* YNi2Ge (P63/mmc): MACE-MPA-0 (machine-learned potential) C44 50.45 GPa, Poisson's ratio (Hill) 0.252, longitudinal sound speed in the polycrystalline material 5.060 km/s, transverse sound velocity vt of the polycrystalline aggregate 2.913 km/s, Debye temperature from elastic constants 377.5 K
* BaMgAg (I4/mmm): PET-OMAD-S (machine-learned potential) C44 13.59 GPa, Poisson's ratio (Hill) 0.267, longitudinal sound speed in the polycrystalline material 2.843 km/s, transverse sound velocity vt of the polycrystalline aggregate 1.603 km/s, Debye temperature from elastic constants 170.9 K